When the (11-20) Cs<sub>2</sub>NaMnH<sub>6</sub> surface (space group #164) (9.3 Å film) is calculated with PBEsol, the surface energy is 0.23 J/m2. We ran LDA on a (101) film of Fe<sub>2</sub>Co<sub>2</sub>Pd (about 11 Å thick (on the ordered crystal's own axes), with Mn for the outermost Co) and found that its density of states within about 0.2 eV of the Fermi level is 0.839 states/eV per atom, its spin polarisation near the Fermi level is -41.22 % and its largest spin moment on one atom is 3.975 μB. When neutral antisite Sn on the S sublattice (Sn<sub>S</sub>) (site 4 of 4) in TiSnPt<sub>2</sub>S<sub>8</sub> (space group #10) (24-atom cell) is calculated with PBEsol, the largest spin moment on one atom is 0.000 μB. We ran PBEsol on the (110) MnCo<sub>2</sub>Ga<sub>3</sub> surface (space group #123) (5.9 Å film) and found that its mean distance to the nearest neighbour is 2.440 Å, its distance between the film's outermost nuclei is 4.355 Å and its shortest distance between two atoms is 2.385 Å.